First-principles data

1. Ga2CS (space group P-4m2): PET-OMAD-S+D3(BJ) (machine-learned potential) bulk modulus B0 113 GPa